DFT-r2SCAN run on MgAgIn (space group P-62m) finished: absorption of a small sphere in water (400 to 700 nm) = 7.0 μm²/μm³, absorption of a small sphere in water (700 to 1350 nm) = 2.9 μm²/μm³
DFT-r2SCAN run on monoclinic Pd8SbAs2 (space group C2/m, #12) finished: absorption of a small sphere in water (400 to 700 nm) = 20 μm²/μm³, absorption of a small sphere in water (700 to 1350 nm) = 6.1 μm²/μm³
DFT-r2SCAN run on Hf2MoNi (space group Fm-3m) finished: absorption of a small sphere in water (400 to 700 nm) = 15 μm²/μm³, absorption of a small sphere in water (700 to 1350 nm) = 3.6 μm²/μm³
DFT-r2SCAN run on orthorhombic SrLa5In6 (space group Immm, #71) finished: absorption of a small sphere in water (400 to 700 nm) = 20 μm²/μm³, absorption of a small sphere in water (700 to 1350 nm) = 4.2 μm²/μm³
DFT-r2SCAN run on orthorhombic CaYNi2 (space group Amm2, #38) finished: absorption of a small sphere in water (400 to 700 nm) = 18 μm²/μm³, absorption of a small sphere in water (700 to 1350 nm) = 5.8 μm²/μm³
DFT-r2SCAN run on orthorhombic Ca2Pd2P (space group Immm, #71) finished: absorption of a small sphere in water (400 to 700 nm) = 19 μm²/μm³, absorption of a small sphere in water (700 to 1350 nm) = 5.0 μm²/μm³
DFT-r2SCAN run on Ca2Zn3Al6 (space group P-62m) finished: absorption of a small sphere in water (400 to 700 nm) = 8.1 μm²/μm³, absorption of a small sphere in water (700 to 1350 nm) = 4.0 μm²/μm³
DFT-r2SCAN run on tetragonal CaPd4In3 (space group P4/mmm, #123) finished: absorption of a small sphere in water (400 to 700 nm) = 27 μm²/μm³, absorption of a small sphere in water (700 to 1350 nm) = 7.0 μm²/μm³
DFT-r2SCAN run on tetragonal Pt2PdIn (space group P4/mmm, #123) finished: absorption of a small sphere in water (400 to 700 nm) = 14 μm²/μm³, absorption of a small sphere in water (700 to 1350 nm) = 4.0 μm²/μm³
DFT-r2SCAN run on orthorhombic Mg8RuPd2 (space group Immm, #71) finished: absorption of a small sphere in water (400 to 700 nm) = 19 μm²/μm³, absorption of a small sphere in water (700 to 1350 nm) = 5.2 μm²/μm³
DFT-r2SCAN run on orthorhombic La3NiPd3 (space group Imm2, #44) finished: absorption of a small sphere in water (400 to 700 nm) = 17 μm²/μm³, absorption of a small sphere in water (700 to 1350 nm) = 6.0 μm²/μm³
DFT-r2SCAN run on monoclinic Y2Rh2In (space group C2/c, #15) finished: absorption of a small sphere in water (400 to 700 nm) = 16 μm²/μm³, absorption of a small sphere in water (700 to 1350 nm) = 5.7 μm²/μm³
r²SCAN+rVV10 run on monoclinic SrSb3 (space group C2/m, #12) finished: absorption of a small sphere in water (400 to 700 nm) = 9.4 μm²/μm³, absorption of a small sphere in water (700 to 1350 nm) = 2.8 μm²/μm³
DFT-r2SCAN run on cubic Fe2VGe (space group Fm-3m, #225) finished: absorption of a small sphere in water (400 to 700 nm) = 9.1 μm²/μm³, absorption of a small sphere in water (700 to 1350 nm) = 3.8 μm²/μm³
r²SCAN+rVV10 run on orthorhombic SrCa3Pd (space group Pmn21, #31) finished: absorption of a small sphere in water (400 to 700 nm) = 70 μm²/μm³, absorption of a small sphere in water (700 to 1350 nm) = 5.3 μm²/μm³
DFT-r2SCAN run on tetragonal La2PtZn7 (space group P-4m2, #115) finished: absorption of a small sphere in water (400 to 700 nm) = 24 μm²/μm³, absorption of a small sphere in water (700 to 1350 nm) = 4.4 μm²/μm³